First-principles data

[GAM] Au3InSbBi [P21/m], (0 1 0)-oriented surface, 4.1 Å film: electron work function = 4.13 eV
[DFT-PBEsol] Sn6V6La [P6/mmm], (10-11)-oriented surface, 8.4 Å film: E_surf = 1.50 J m⁻²
[DFT-HSE06] NbRh8 [I4/mmm], (001) surface, 7.6 Å film: theoretical band gap = 0.00 eV
[BEEF-vdW] Al5Pd2Ba [Immm], (0 1 0)-oriented surface, 7.3 Å film: density of states within about 0.2 eV of the Fermi energy = 0.653 states/eV per atom
[DFT-HSE06] Al2BaSi2 [I4/mmm], neutral Si vacancy, 25-atom cell: density of states within about 0.4 eV of the Fermi energy = 0.273 states/eV per atom
[HSE12s] Ag2HgGeTe4 [I-42m], (100) surface, 15.8 Å film: ionization potential (IP) = 5.90 eV
[DFT-HSE06] RbAg3Te2 [C2/m], (110) surface, 8.7 Å film: theoretical band gap = 1.52 eV
[vdW-DF-cx] Ta2MoO6 [P42/mnm], (001) surface, 4.3 Å film: electron work function = 3.36 eV
[SCAN] Sc4As3Se [Pm-3m]: density of states within about 0.4 eV of the Fermi energy = 0.250 states/eV per atom
[PET-OMAD-S (machine-learned potential)] MoHf4Ge3 [I4/mcm]: cell volume per atom = 17.5 A^3/atom
[DFT-r2SCAN] ZnCuAuRh [F-43m]: theoretical band gap = 0.00 eV
[BLYP] In2Al [C2/c], Ge substituting for Al, 1 in 8: density of states within about 0.4 eV of the Fermi energy = 0.412 states/eV per atom